Simulation summary

PET-OMat-S (machine-learned potential) predicts that NiAl$_2$ in P2$_1$/m (+1.12% shear strain between [100] and [010]) has an energy relative to the unstrained cell of 0.147 meV/atom and a shear stress of 0.326 GPa.

SevenNet-0 (machine-learned potential) gives fcc Ir in Fm-3m (+1.5% biaxial strain in the (111) plane) an energy relative to the unstrained cell of 7.066 meV/atom and a mean in-plane stress, positive in tension of 5.002 GPa.